We ran hybrid DFT (HSE06) on Al8Cu3Ir in Pm-3m and found that its calculated band gap Eg is 0.00 eV.
We ran r2SCAN+D3(BJ) on NbS4Se4W3 in P-6m2 and found that its calculated band gap Eg is 0.00 eV.
We ran mBJ on Cd2Hg5S7 in R3m and found that its calculated band gap Eg is 1.00 eV.
In the lab, Nb2O8Pb3 (phase not stated) shows a band gap of 2.72 eV. When Nb2O8Pb3 in R-3m is calculated with DD-r2SCANH, the calculated band gap Eg is 4.69 eV.
When FeMnNi4Pt2 in P-4m2 is calculated with DFT (r2SCAN), the calculated band gap Eg is 0.00 eV.
When LaO3V (perovskite, Pnma) is measured, the optical gap is 1.0 eV (approximate value). When LaO3V in Imma is calculated with hybrid DFT (HSE06), the calculated band gap Eg is 2.46 eV.
We ran hybrid DFT (HSE06) on CaHfN2 in Pmmn and found that its calculated band gap Eg is 2.83 eV.
When Ag2CaSi2 in I4/mmm is calculated with DFT (LDA), the calculated band gap Eg is 0.00 eV.